First-principles data

Q: What does r2SCAN give for the Cu-Be compound Cu4Be [I4/m]?
A: The formation energy is 0.0 eV/atom.

Task: estimate the r2SCAN result for CoTeSe [Pca21].
Answer: shear modulus 51 GPa and Young's modulus 125 GPa

Task: estimate the r²SCAN+rVV10 result for K2ZnBe2Te4 [Pnma].
Answer: formation energy -0.7 eV/atom

Task: estimate the r2SCAN result for V_N (q = 0) in Mg3Hf4N8 (magnesium hafnium nitride) [R-3m].
Answer: change of the net moment by a vacancy 1.21 μB

Q: What does r2SCAN give for the Ta-Ni-Pd compound Ta2Ni3Pd3 [P21/m]?
A: The density is 12.98 g/cm³, the energy above competing phases is 55 meV/atom, the cohesive energy is 5.63 eV/atom and the states at Fermi level is 0.34 per eV per atom.

Q: What does r²SCAN+rVV10 give for NaAlSiTeSe3 [P1]?
A: The density is 3.76 g/cm³, the energy above competing phases is 16 meV/atom and the cohesive energy is 3.71 eV/atom.

Q: What does r²SCAN+rVV10 give for Bi31CmO16Se32 [P4mm]?
A: The volume is 24 Å³/atom.

Q: What does HSE06 give for ZnZr(BO3)2 [R-3]?
A: The computed least direct gap is 5.96 eV, the density is 4.57 g/cm³ and the energy above competing phases is 61 meV/atom.

Q: What does r²SCAN+rVV10 give for K8FeSb7S16 [C2]?
A: The volume is 28 Å³/atom.

Task: estimate the r2SCAN result for Li3Nb2WO6 (lithium niobium tungsten oxide) [P-1].
Answer: density 7.12 g/cm³, energy above competing phases 89 meV/atom and cohesive energy 5.94 eV/atom

Q: What does r2SCAN give for W3Sb (tungsten antimonide) [P4/nmm]?
A: The net magnetic moment is 0.0 μB/atom.

Q: What does r2SCAN give for a (110)-oriented surface of Ga3Al4SbAs6 [Imm2]?
A: The surface energy is 0.9 J/m2.

Task: estimate the r2SCAN result for Hf3Pt2CuIn2Sb [I-4m2].
Answer: density 11.90 g/cm³, energy above competing phases 28 meV/atom and cohesive energy 5.38 eV/atom

Q: What does r2SCAN give for L12 TaIr3 [Pm-3m]?
A: The root-mean-square Fermi velocity is 7.97 10⁵ m/s, the plasma frequency along a is 5.45 eV, the plasma frequency along b is 5.45 eV and the plasma frequency along c is 5.45 eV.

Task: estimate the r2SCAN result for Sc4Te5 (scandium telluride) [I4/m] (face: (0 0 1)).
Answer: mean surface energy of the equilibrium shape 0.36 J/m², share of the equilibrium shape on its main form of face 61 %, flatness of the equilibrium shape 1.27, elongation of the equilibrium shape 1, sphericity of the equilibrium shape 0.80 and formation energy of a 5 nm particle -1.300 eV per atom

Q: What does r2SCAN give for the Pt-Au compound Pt5Au [Pmmn]?
A: The bulk modulus is 237 GPa.

Task: estimate the r2SCAN result for ScMn2B4 (scandium manganese boride) [Immm].
Answer: net magnetic moment 0.0 μB/atom

Task: estimate the r2SCAN result for the Ni-Be-Al compound Ni2BeAl [Fm-3m].
Answer: volume 10 Å³/atom

Task: estimate the r2SCAN result for the (2-1-11) surface of Nd6Mg3GeSe14 [P3].
Answer: surface energy 0.6 J/m2

Task: estimate the HSE06 result for Sm2SiO4(SeO4) [P-1] (remark: 4f levels left out).
Answer: computed least direct gap 4.71 eV and computed band gap with spin-orbit coupling 4.63 eV

Q: What does r2SCAN give for Lu2Al47B98 (lutetium aluminum boride) [P6/m]?
A: The net magnetic moment is 0.0 μB/atom.

Task: estimate the the RPA on parting layers (on PBEsol's orbitals, with r²SCAN+rVV10's spacing and relaxation) result for Be3ReO2(OH)N2 [Pm].
Answer: exfoliation energy by the RPA 77.8 meV/Å²

Q: What does r2SCAN give for a (11-20)-oriented surface of In2Ta4O11 (indium tantalum oxide) [R-3c]?
A: The surface energy is 0.8 J/m2.

Task: estimate the r2SCAN result for the Lu-Cu compound LuCu [Cmcm].
Answer: formation energy -0.3 eV/atom

Task: estimate the HSE06+D3 result for CuTaN2 (copper tantalum nitride) [I-42d].
Answer: net magnetic moment 0.0 μB/atom

Q: What does r²SCAN+rVV10 give for KBC7 [P-6m2]?
A: The formation energy is -0.1 eV/atom.

Q: What does revTPSS give for the Rh-Cu-Al compound Rh3Cu2Al4 [I4/mmm]?
A: The density is 7.82 g/cm³ and the states at Fermi level is 0.24 per eV per atom.

Q: What does r2SCAN give for the (001) surface of PdAu2O4 [Fddd]?
A: The surface energy is 0.7 J/m2.

Task: estimate the the study of a defect (r²SCAN+rVV10, against HSE06's band edges, with one trapped carrier's self-interaction removed) result for P_S in Be4SeS3 [P-43m].
Answer: defect's formation energy in mid-gap, under the growth that favours it 0.94 eV

Q: What does r2SCAN give for Zr2Co3Si (zirconium cobalt silicide) [R-3m]?
A: The computed band gap is 0.0 eV.

Q: What does r2SCAN give for ScNiSi (scandium nickel silicide) [Pnma]?
A: The density is 4.95 g/cm³, the energy above competing phases is -45 meV/atom, the cohesive energy is 5.36 eV/atom and the states at Fermi level is 0.43 per eV per atom.

Task: estimate the r2SCAN result for B3As2P [Cc].
Answer: formation energy -0.2 eV/atom